First-principles data

## Ir$_3$Co$_3$Sc$_2$B$_4$ [No. 191], shear strain of +2.25% between the [1$\bar{1}$00] and [0001] directions
PBEsol results
DOS near E$_F$ (about ±0.4 eV): 0.546 states/eV per atom
largest on-site spin moment: 0.000 μ_B
elastic strain energy: 2.471 meV atom⁻¹
shear stress component: 3.054 GPa

## Bi$_2$SbS$_4$ [No. 74]
LDA results
DOS near E$_F$ (about ±0.4 eV): 0.336 states/eV per atom

## WNb$_6$TaC$_4$ [No. 156], +1% isotropic strain within the (0001) plane
PBEsol results
DOS near E$_F$ (about ±0.4 eV): 0.459 states/eV per atom
elastic strain energy: 4.523 meV atom⁻¹
direction-averaged in-plane stress σ$_{ip}$ (positive for tension): 5.016 GPa

## Ir3Rh3Pt2Al8 [Fmm2], Fmm2 order with 71% unlike pairs
PBEsol results
DOS near E$_F$ (about ±0.4 eV): 0.268 states/eV per atom
energy measured from that of the Fmm2 ordering with an unlike-pair fraction of 57%: -4.628 meV atom⁻¹

## Pb$_2$Ti$_3$Hf [No. 164], with the lattice vectors of HfTi$_3$Sn$_2$
rev-vdW-DF2 results
remark: doubtful: the average over energy may be far from the value at the Fermi level itself, and can even change the other way
DOS near E$_F$ (about ±0.4 eV): 0.959 states/eV per atom

## ZrTa6C7 [C2/m], +1% biaxial strain in the (001) plane
PBEsol results
DOS near E$_F$ (about ±0.4 eV): 0.300 states/eV per atom
elastic strain energy: 4.535 meV atom⁻¹
direction-averaged in-plane stress σ$_{ip}$ (positive for tension): 6.399 GPa

## Ta$_4$BC [No. 127]
optB86b-vdW results
DOS near E$_F$ (about ±0.4 eV): 0.459 states/eV per atom

## Ga$_5$Fe$_{10}$Si [No. 71]
mBEEF results
DOS near E$_F$ (about ±0.4 eV): 0.636 states/eV per atom
electron spin polarization in an energy window around E$_F$: -39.72 %
largest on-site spin moment: 2.683 μ_B